First-principles data

MnRuNi2Al4 intermetallic (space group P4/mmm, tetragonal) by DFT-r2SCAN => formation energy per atom -0.62 eV per atom
magnesium indium tin oxide MgIn2SnO6 (space group P-6m2, hexagonal) by DFT-PBEsol => formation energy per atom -1.76 eV per atom